First-principles data

With r2SCAN+rVV10 with HSE06 band edges, we obtain for W(110) on In2O3(0001) (corundum structure) a ΦBn of -1.15 eV.